Simulation summary

Formula & Symmetry & System & Functional & Remark & Result \\
\hline
GaInO6Sc2 & #146 & +0.75% axial strain in the [11-20] direction & r²SCAN & - & mean electron mass 0.43 m_e \\
Co2Ir12Ni & #87 & (001) in-plane biaxial strain of -0.8% & PBEsol & - & lattice constant a 5.917 Å; lattice constant c 11.39 Å; density 20.68 g/cm³; mean distance to the nearest neighbour 2.634 Å; shortest distance from Ir to its first shell of neighbours 2.632 Å; longest distance from Ir to its first shell of neighbours 2.689 Å \\
O9Sr3Ta2Ti & #164 & -2.4% axial strain in the [11-20] direction & r²SCAN & - & volume 12.6 Å³/atom \\
Co8ScZr3 & #160 & - & r²SCAN & doubtful: a missing or small moment may come from starting with too little spin, or none & density of states within about 0.4 eV of the Fermi level 1.204 states/eV per atom \\
Cu2Ag & I4/mmm & - & PET-OMat-S (machine-learned potential) & - & energy relative to the P63/mmc structure -98.26 meV/atom \\
Co5Ti & #8 & - & r²SCAN & doubtful: it includes the strain energy of another functional's geometry & energy of formation 0.02 eV/atom \\
ErIrSi3 & #107 & -1.6% axial strain in the [001] direction & PBEsol & - & density of states within about 0.2 eV of the Fermi level 1.613 states/eV per atom; spin polarisation near the Fermi level -84.16 %; largest spin moment on one atom 2.473 μB; energy relative to the unstrained cell 2.268 meV/atom; uniaxial stress, positive in tension -2.645 GPa \\
GaMnOs6 & #187 & - & optB88-vdW & - & density of states within about 0.2 eV of the Fermi level 1.070 states/eV per atom \\
MgIn2GaSn2 & Ibam & - & PBEsol & - & lowest optical phonon at the zone centre (negative if imaginary) 24.18 cm⁻¹ \\
Re3TaTi & #42 & - & PBEsol & - & density of states within about 0.2 eV of the Fermi level 0.623 states/eV per atom \\
SrCaMgPAs & Cmc21 & - & GLLB-SC & - & hole mass (harmonic mean over directions) 0.653 m_e \\
BGaN2 & #187 & at 2 gigapascals & rev-vdW-DF2 & doubtful & hole mass (harmonic mean over directions) 0.518 m_e \\
Ge3PtSr & #107 & (001) in-plane biaxial strain of -4.5% & r²SCAN & - & density of states within about 0.2 eV of the Fermi level 0.243 states/eV per atom; energy relative to the unstrained cell 36.09 meV/atom; mean in-plane stress, positive in tension -6.762 GPa \\
CuNi4Ti & #216 & at 10 gigapascals & vdW-DF3-opt2 & - & density of states within about 0.2 eV of the Fermi level 0.602 states/eV per atom \\
FeNbO6Pb2 & #225 & +0.8% axial strain in the [110] direction & PET-OMat-S (machine-learned potential) & not the ground state & volume 12.8 Å³/atom \\
AlNi3U2 & #194 & +1.6% axial strain in the [11-20] direction & r²SCAN & doubtful & energy relative to the unstrained cell 1.747 meV/atom; uniaxial stress, positive in tension 2.237 GPa \\
CdMnSe2 & #160 & - & r²SCAN & not the ground state & lowest optical phonon at the zone centre (negative if imaginary) 43.11 cm⁻¹ \\
As2CdSn & #25 & - & PBEsol & - & volume 28.0 Å³/atom \\
S2Se4Ta2Ti & #156 & - & TM & doubtful: it includes the strain energy of another functional's geometry & energy of formation -0.98 eV/atom \\
Cl4HLi5 & #139 & -1% axial strain in the [110] direction & PBEsol & - & theoretical smallest direct gap 4.518 eV \\
As3P2SbSc3Y3 & #8 & - & OFR2 & - & density of states within about 0.4 eV of the Fermi level 0.135 states/eV per atom \\
Al4As3GaSb2 & #119 & - & SG4 & - & mean electron mass 0.14 m_e \\
C2In2TiZr3 & #156 & - & HISS+SOC & - & density of states within about 0.2 eV of the Fermi level 0.211 states/eV per atom \\
CN4Nb5 & #166 & - & r2SCAN+rVV10 & doubtful & density of states within about 0.2 eV of the Fermi level 0.444 states/eV per atom \\